Simulation summary

compound & symmetry & case & functional & remark & isotropic hyperfine parameter a for ²⁷Al [MHz] & b(²⁷Al) = (A_∥ − A_iso)/2 [MHz] \\
\hline
wurtzite AlN & P63mc & Sn on Al's site, charge 0, spin 1/2, about Cs symmetry, nucleus: Al with 4 N at 1.88 to 1.91 Å, 3.0 Å from the atom with the most spin, mean of 2 alike & HSE06 hybrid DFT & this charge is never the stable one; the isotropic part lacks core polarization & -10.3 & 1.23 \\
alpha-Al2O3 & R-3c & Tc on Al's site, charge +1, spin 3/2, about C3 symmetry, nucleus: Al with 6 O at 1.85 to 1.98 Å, 3.52 Å from the atom with the most spin, mean of 3 alike & HSE06 hybrid DFT & the isotropic part lacks core polarization & 2.42 & 0.61 \\